At the transition-state theory on optB88-vdW//r2SCAN+rVV10 level, the reaction O-[C3H9Si]* + Si(NCO)4 → O-Si(NCO)3* + [C3H9Si]NCO at a full inhibitor layer of (dimethylamino)trimethylsilane (bound by SiMe3(NMe2) + H* → SiC3H9* + C2H7N; 0.7 per nm²) on methylated a-SiO2 (SiOCH model) with 2.8 Si-CH3 and 1.4 OH per nm² (at a gas pressure of 10 Pa, in a 1.45 nm² simulation cell) (remark: not checked against measurements; one patch of a glass that a learned potential made; the slab may have a lower form; with estimated vibrations) shows a log10 of the net rate per site in s⁻¹, ignoring competing reactions (150 °C) of -20.7, a log10 of the net rate per site in s⁻¹, ignoring competing reactions (250 °C) of -17.2 and a log10 of the net rate per site in s⁻¹, ignoring competing reactions (350 °C) of -14.9. At the transition-state theory on HSE06-D3(BJ)//r2SCAN+rVV10 level, the reaction O-H* + MoO2Cl2 → O-MoO2Cl* + HCl at a full inhibitor layer of ethanol (bound by EtOH + OH* → C2H5O* + H2O; 3.4 per nm²) on a-MoO3 with 4.1 OH/nm² (Mo native oxide model) (at a gas pressure of 10 Pa, in a 1.46 nm² simulation cell) (remark: not checked against measurements; from a constrained structure, not a true saddle; one patch of a glass that a learned potential made; the separated products may be too high; with estimated vibrations) shows a log10 of the net rate per site in s⁻¹, ignoring competing reactions (250 °C) of -4.8, a log10 of the net rate per site in s⁻¹, ignoring competing reactions (400 °C) of -4.0 and a log10 of the net rate per site in s⁻¹, ignoring competing reactions (550 °C) of -3.4. At the transition-state theory on optB88-vdW//r2SCAN+rVV10 level, the reaction Ru(cymene)(chd) → Ru(cymene)* + chd (with further changes of bonds; Ru(cymene)(chd) = (1,3-cyclohexadiene)(p-cymene)ruthenium) on TiN(111) terminated by a full O overlayer where the next N plane would sit, with one H per three O (at a gas pressure of 10 Pa, in a 0.93 nm² simulation cell) (remark: r2SCAN+rVV10 missed its lab check on sticking probabilities; crowded by its periodic images; other bonds change too; with estimated vibrations) shows a log10 of the net rate per site in s⁻¹, ignoring competing reactions (150 °C) of -7.6, a log10 of the net rate per site in s⁻¹, ignoring competing reactions (250 °C) of -4.2, a log10 of the net rate per site in s⁻¹, ignoring competing reactions (350 °C) of -3.6 and a log10 of the net rate per site in s⁻¹, ignoring competing reactions (450 °C) of -3.2. At the transition-state theory on rev-vdW-DF2//r2SCAN+rVV10 level, the reaction Hf(NMe2)4 → HfC8H24N4(H)* (in which the surface's O-H bond parts, with what it took from the surface in brackets; Hf(NMe2)4 = tetrakis(dimethylamido)hafnium) at a full inhibitor layer of p-toluidine (bound by toluidine + OH* → C7H8N* + H2O; 4.2 per nm²) on amorphous HfO2 surface bearing 6.7 OH groups per nm² (at a gas pressure of 10 Pa, in a 1.19 nm² simulation cell) (remark: not checked against measurements; a higher saddle may lie on the way; a product has no bond to the surface, and might desorb; one patch of a glass that a learned potential made; other bonds change too; the product can fall back, so it assumes a further step that takes 1 s; with estimated vibrations) shows a log10 of the net rate per site in s⁻¹, ignoring competing reactions (150 °C) of -36.8, a log10 of the net rate per site in s⁻¹, ignoring competing reactions (250 °C) of -30.8 and a log10 of the net rate per site in s⁻¹, ignoring competing reactions (350 °C) of -27.4. At the transition-state theory on rev-vdW-DF2//r2SCAN+rVV10 level, the reaction [C6H5N]H* + RuO4 → [C6H5N]ORuO2(OH)* at a full inhibitor layer of aniline (bound by aniline → C6H6N* + ½ H2; 5.4 per nm²), less one molecule per cell, on bare Cu(111) (1.48 nm² cell, gas at 10 Pa) (remark: not checked against measurements; the adsorbed precursor is ionized, so this holds only at about one per cell; with estimated vibrations) shows a log10 of the net rate per site in s⁻¹, ignoring competing reactions (350 °C) of -2.5. At the transition-state theory on r2SCAN+rVV10 level, the reaction MoCl5 → MoCl4* + Cl* at a full inhibitor layer of butanethiol (bound by BuSH → C4H9S* + ½ H2; 6.1 per nm²) on bare W(110) surface (at a gas pressure of 10 Pa, in a 1.48 nm² simulation cell) (remark: not checked against measurements; each molecule is taken to wait as the bound ion; from a constrained structure, not a true saddle; the adsorbed precursor is ionized, so this holds only at about one per cell; the final products' energy is unknown; the inhibitors move aside, over an unknown barrier; the top may be a constrained point on the way into the layer; with estimated vibrations) shows a log10 of the net rate per site in s⁻¹, ignoring competing reactions (250 °C) of -20.7, a log10 of the net rate per site in s⁻¹, ignoring competing reactions (400 °C) of -15.1 and a log10 of the net rate per site in s⁻¹, ignoring competing reactions (550 °C) of -12.5. According to transition-state theory on optB88-vdW//r2SCAN+rVV10, the reaction Hf(NMe2)4 → Hf(NMe2)3* + NMe2* (Hf(NMe2)4 = tetrakis(dimethylamido)hafnium) at a full inhibitor layer of aniline (bound by aniline → C6H6N* + H*; 2.7 per nm²), less one molecule per cell, on bare NiSi(010), in the setting Pnma, whose b is the shortest axis (1.13 nm² cell, gas at 10 Pa) (remark: not checked against measurements; an unconfirmed saddle; the product can fall back, so it assumes a further step that takes 1 s; the slab has a lower form; with estimated vibrations) has a log10 of the net rate per site in s⁻¹, ignoring competing reactions (150 °C) of -7.2, a log10 of the net rate per site in s⁻¹, ignoring competing reactions (250 °C) of -9.6 and a log10 of the net rate per site in s⁻¹, ignoring competing reactions (350 °C) of -11.4. According to transition-state theory on ωB97M-V//r2SCAN+rVV10, the reaction [C6H7N]* + HfCl4 → [C6H7N]·HfCl4 at a full inhibitor layer of aniline (bound by aniline → aniline*; 0.9 per nm²) on a-Al2O3 with 7.2 F/nm² (at a gas pressure of 10 Pa, in a 1.11 nm² simulation cell) (remark: not checked against measurements; no saddle was found; one patch of a glass that a learned potential made; the products lie above the transition state; the slab has a lower form; with estimated vibrations) has a log10 of the net rate per site in s⁻¹, ignoring competing reactions (150 °C) of -11.8, a log10 of the net rate per site in s⁻¹, ignoring competing reactions (250 °C) of -5.9 and a log10 of the net rate per site in s⁻¹, ignoring competing reactions (350 °C) of -3.7. At the transition-state theory on rev-vdW-DF2//r2SCAN+rVV10 level, the reaction Ru(tmm)(CO)3 → Ru(tmm)(CO)2* + CO* (Ru(tmm)(CO)3 = tricarbonyl(trimethylenemethane)ruthenium) at a full inhibitor layer of butyltrihydroxysilane (bound by Si(nBu)(OH)3 → SiC4H11O3* + ½ H2; 5.1 per nm²), less one molecule per cell, on bare Ru(0001) surface (at a gas pressure of 10 Pa, in a 1.57 nm² simulation cell) (remark: not checked against measurements; from a constrained structure, not a true saddle; the product can fall back, so it assumes a further step that takes 1 s; the reference layer relaxed to a lower form; the top may be a constrained point on the way into the layer; with estimated vibrations) shows a log10 of the net rate per site in s⁻¹, ignoring competing reactions (150 °C) of -22.4, a log10 of the net rate per site in s⁻¹, ignoring competing reactions (250 °C) of -20.8 and a log10 of the net rate per site in s⁻¹, ignoring competing reactions (350 °C) of -19.8. At the transition-state theory on rev-vdW-DF2//r2SCAN+rVV10 level, the reaction Ru(tmm)(CO)3 → Ru(tmm)(CO)2* + CO* (Ru(tmm)(CO)3 = tricarbonyl(trimethylenemethane)ruthenium) at a full inhibitor layer of butanethiol (bound by BuSH → C4H9S* + H*; 2.5 per nm²), less one molecule per cell, on clean TiC(100) surface (at a gas pressure of 10 Pa, in a 1.21 nm² simulation cell) (remark: not checked against measurements; the product can fall back, so it assumes a further step that takes 1 s; with estimated vibrations) shows a log10 of the net rate per site in s⁻¹, ignoring competing reactions (150 °C) of -11.5, a log10 of the net rate per site in s⁻¹, ignoring competing reactions (250 °C) of -11.9 and a log10 of the net rate per site in s⁻¹, ignoring competing reactions (350 °C) of -12.4. According to transition-state theory on r2SCAN+rVV10, the reaction MoOCl4 → MoCl4* + O* on hydrogen-passivated Si0.5Ge0.5(100)-(2×1) surface with a single H on every dimer atom (at a gas pressure of 10 Pa, in a 1.22 nm² simulation cell) (remark: this method missed its lab check on sticking probabilities; a higher saddle may lie on the way; an electron probably moves on adsorption; one random arrangement of the alloy; other bonds change too; the product can fall back, so it assumes a further step that takes 1 s; with estimated vibrations) has a log10 of the net rate per site in s⁻¹, ignoring competing reactions (150 °C) of -0.5, a log10 of the net rate per site in s⁻¹, ignoring competing reactions (250 °C) of -0.3, a log10 of the net rate per site in s⁻¹, ignoring competing reactions (350 °C) of -0.4 and a log10 of the net rate per site in s⁻¹, ignoring competing reactions (450 °C) of -1.8. At the transition-state theory on HSE06-D3(BJ)//r2SCAN+rVV10 level, the reaction [C4H9S]* + MoO2Cl2 → Cl* + [C4H9S]MoO2Cl at a full inhibitor layer of butanethiol (bound by BuSH + NH2* → C4H9S* + NH3; 3.4 per nm²), less one molecule per cell, on Si(100)-(2×1), with one NH2 and one H on each dimer, and every NH2 on the same side of the row (1.18 nm² cell, gas at 10 Pa) (remark: not checked against measurements; with estimated vibrations) shows a log10 of the net rate per site in s⁻¹, ignoring competing reactions (250 °C) of -2.3, a log10 of the net rate per site in s⁻¹, ignoring competing reactions (400 °C) of -1.7 and a log10 of the net rate per site in s⁻¹, ignoring competing reactions (550 °C) of -1.6. According to transition-state theory on rev-vdW-DF2//r2SCAN+rVV10, the reaction Ru(tmm)(CO)3 → C7H5O3Ru* + H* (by C-H scission; Ru(tmm)(CO)3 = tricarbonyl(trimethylenemethane)ruthenium) at a full inhibitor layer of aniline (bound by aniline → aniline*; 1.3 per nm²), less one molecule per cell, on bare Ir(111) surface (at a gas pressure of 10 Pa, in a 1.59 nm² simulation cell) (remark: not checked against measurements; assumes that the H is carried off; with estimated vibrations) has a log10 of the net rate per site in s⁻¹, ignoring competing reactions (150 °C) of 4.2, a log10 of the net rate per site in s⁻¹, ignoring competing reactions (250 °C) of 4.2 and a log10 of the net rate per site in s⁻¹, ignoring competing reactions (350 °C) of 4.1. According to transition-state theory on r2SCAN+rVV10, the reaction O-H* + Ru(EtCp)(dmpd) → O-Ru(dmpd)* + EtCpH (Ru(EtCp)(dmpd) = (2,4-dimethylpentadienyl)(ethylcyclopentadienyl)ruthenium) on β-Si3N4(0001) slab carrying 6.0 OH and 6.0 NH surface groups per nm² (at a gas pressure of 10 Pa, in a 1.50 nm² simulation cell) (remark: this method missed its lab check on sticking probabilities; the slab has a lower form) has a log10 of the net rate per site in s⁻¹, ignoring competing reactions (150 °C) of -13.6, a log10 of the net rate per site in s⁻¹, ignoring competing reactions (250 °C) of -10.1, a log10 of the net rate per site in s⁻¹, ignoring competing reactions (350 °C) of -7.9 and a log10 of the net rate per site in s⁻¹, ignoring competing reactions (450 °C) of -6.8. At the transition-state theory on optB88-vdW//r2SCAN+rVV10 level, the reaction Hf(NMe2)4 → HfC6H18N3* + C2H6N* (Hf(NMe2)4 = tetrakis(dimethylamido)hafnium) at a full inhibitor layer of butanethiol (bound by BuSH → C4H9S* + ½ H2; 5.0 per nm²) on Mo(110), with half a layer of O in threefold hollows (2×1) (1.82 nm² cell, gas at 10 Pa) (remark: not checked against measurements; from a constrained structure, not a true saddle; the final products' energy is unknown; the inhibitors move aside, over an unknown barrier; with estimated vibrations) shows a log10 of the net rate per site in s⁻¹, ignoring competing reactions (150 °C) of -72.0, a log10 of the net rate per site in s⁻¹, ignoring competing reactions (250 °C) of -59.7 and a log10 of the net rate per site in s⁻¹, ignoring competing reactions (350 °C) of -51.3. At the transition-state theory on optB88-vdW//r2SCAN+rVV10 level, the reaction MoCl5 → MoCl5* (between the inhibitors) at a full inhibitor layer of butylphosphonic acid (bound by BuPO3H2 → PC4H10O3* + ½ H2; 5.4 per nm²), less one molecule per cell, on bare Co(0001) surface (at a gas pressure of 10 Pa, in a 1.47 nm² simulation cell) (remark: not checked against measurements; each molecule is taken to wait as the bound ion; from a constrained structure, not a true saddle; the adsorbed precursor is ionized, so this holds only at about one per cell; the inhibitors move aside, over an unknown barrier; the product can fall back, so it assumes a further step that takes 1 s; the top may be a constrained point on the way into the layer; with estimated vibrations) shows a log10 of the net rate per site in s⁻¹, ignoring competing reactions (250 °C) of -4.1, a log10 of the net rate per site in s⁻¹, ignoring competing reactions (400 °C) of -6.1 and a log10 of the net rate per site in s⁻¹, ignoring competing reactions (550 °C) of -7.6. At the transition-state theory on r2SCAN+rVV10 level, the reaction HfCl4 → HfCl3* + Cl* at a full inhibitor layer of butylphosphonic acid (bound by BuPO3H2 → PC4H10O3* + ½ H2; 5.2 per nm²) on bare cubic TaN(100), distorted (at a gas pressure of 10 Pa, in a 1.54 nm² simulation cell) (remark: not checked against measurements; a structure isn't fully relaxed; from a constrained structure, not a true saddle; its electronic state is in doubt; the final products' energy is unknown; the ideal slab's distortion is peculiar to this cell; with estimated vibrations) shows a log10 of the net rate per site in s⁻¹, ignoring competing reactions (150 °C) of -74.2, a log10 of the net rate per site in s⁻¹, ignoring competing reactions (250 °C) of -60.2 and a log10 of the net rate per site in s⁻¹, ignoring competing reactions (350 °C) of -50.7. According to transition-state theory on HSE06-D3(BJ)//r2SCAN+rVV10, the reaction Ru(cymene)(chd·H)* + H2 → RuH(cymene)* + chd·H2 on hydroxylated monoclinic ZrO2(-111), with 4.5 bridging OH per nm², carrying the product of O-H* + Ru(cymene)(chd) → O-Ru(cymene)(chd·H)* (at a gas pressure of 10 Pa, in a 1.33 nm² simulation cell) (remark: not checked against measurements; a lower path may exist) has a log10 of the net rate per site in s⁻¹, ignoring competing reactions (150 °C) of -8.6, a log10 of the net rate per site in s⁻¹, ignoring competing reactions (250 °C) of -5.5, a log10 of the net rate per site in s⁻¹, ignoring competing reactions (350 °C) of -3.4 and a log10 of the net rate per site in s⁻¹, ignoring competing reactions (450 °C) of -2.1. According to transition-state theory on HSE06-D3(BJ)//r2SCAN+rVV10, the reaction MoCl5 → MoCl4* + Cl* at a full inhibitor layer of aniline (bound by aniline + OH* → C6H6N* + H2O; 3.3 per nm²), less one molecule per cell, on hydroxylated hexagonal La2O3(0001) (10.0 OH/nm²) (at a gas pressure of 10 Pa, in a 1.20 nm² simulation cell) (remark: not checked against measurements; a product has no bond to the surface, and might desorb; a surface atom is drawn up, over an unknown barrier; from a constrained structure, not a true saddle; other bonds change too; the adsorbed precursor is ionized, so this holds only at about one per cell; the slab has a lower form; the surface has many forms, and lower ones may exist; with estimated vibrations) has a log10 of the net rate per site in s⁻¹, ignoring competing reactions (250 °C) of 4.1, a log10 of the net rate per site in s⁻¹, ignoring competing reactions (400 °C) of 4.1 and a log10 of the net rate per site in s⁻¹, ignoring competing reactions (550 °C) of 4.0. According to transition-state theory on optB88-vdW//r2SCAN+rVV10, the reaction C4H9S* → C4H9* + S* at a full inhibitor layer of butanethiol (bound by BuSH + OH* → C4H9S* + H2O; 3.8 per nm²) on amorphous RuO2 film on Ru(0001) bearing 3.8 OH/nm² (model of the native oxide on Ru) (A = 1.57 nm² per cell) (remark: r2SCAN+rVV10 missed its lab check on layers' densities and losses; a structure isn't fully relaxed; its electronic state is in doubt; one patch of a glass that a learned potential made; the loss may only thin the layer; the product can fall back, so it assumes a further step that takes 1 s; the products may lie far above their lowest places; with estimated vibrations) has a log10 of the net rate per site in s⁻¹, ignoring competing reactions (150 °C) of -13.1, a log10 of the net rate per site in s⁻¹, ignoring competing reactions (250 °C) of -10.6, a log10 of the net rate per site in s⁻¹, ignoring competing reactions (350 °C) of -8.9 and a log10 of the net rate per site in s⁻¹, ignoring competing reactions (450 °C) of -7.7. According to transition-state theory on HSE06-D3(BJ)//r2SCAN+rVV10, the reaction Mo(cht)(CO)2* + H2 → MoH(CO)2(cht·H)* (and then MoC9H10O2 leaves to the gas) on AlN(0001), with NH2 on three in four of the top Al atoms and NH3 on the rest, carrying the product of Mo(cht)(CO)3 → Mo(cht)(CO)2* + CO (at a gas pressure of 10 Pa, in a 1.00 nm² simulation cell) (remark: not checked against measurements; an upper limit; the polar slab has an unscreened field) has a log10 of the net rate per site in s⁻¹, ignoring competing reactions (150 °C) of -14.6, a log10 of the net rate per site in s⁻¹, ignoring competing reactions (250 °C) of -11.1, a log10 of the net rate per site in s⁻¹, ignoring competing reactions (350 °C) of -8.7 and a log10 of the net rate per site in s⁻¹, ignoring competing reactions (450 °C) of -7.0.